First-principles data

r2SCAN meta-GGA gives an interstitial hydrogen atom complexed with a silicon vacancy defect in beta-silicon nitride (P63/m, #176) (net spin 1 μB at charge -2 and 0 μB at charge -3) (remark: one charge is never the lowest (negative U); from an extrapolated curve; such barriers missed their lab check, and real ones can be far lower) an Eb,p (classical, CC diagram, q = -3 before capture) of 1.21 eV.

HSE06 hybrid DFT predicts that Ga on Mg's site in MgO (Fm-3m) (net spin 0 μB at charge +1 and 1 μB at charge 0) (remark: one charge is never the lowest (negative U); from an extrapolated curve; such barriers missed their lab check, and real ones can be far lower) has a ΔEb for electron capture, q = +1 (classical, from potential energy curves along the configuration coordinate) of 0.14 eV and a Marcus activation energy for electron capture by the defect in charge state +1 of 0.16 eV.

HSE06 hybrid DFT gives Se on O's site in β-Ga2O3 (C2/m) (on the O site with 4 Ga neighbours at a mean 2.01 Å, net spin 0 μB at charge +6 and 1 μB at charge +5) (remark: it has rearranged away from the named sites; one charge is never the lowest (negative U); an unsure charge correction; from an extrapolated curve; such barriers missed their lab check, and real ones can be far lower) a ΔEb for electron capture, q = +6 (classical, from potential energy curves along the configuration coordinate) of 0.15 eV and a Marcus activation energy for electron capture by the defect in charge state +6 of 0.07 eV.

r2SCAN meta-GGA predicts that an interstitial tungsten atom in zinc-blende gallium arsenide (F-43m, #216) (net spin 3 μB at charge +3 and 2 μB at charge +2) (remark: one charge would lose its carrier to a band; from an extrapolated curve; such barriers missed their lab check, and real ones can be far lower) has a ΔEb for electron capture, q = +3 (classical, from potential energy curves along the configuration coordinate) of 1.22 eV.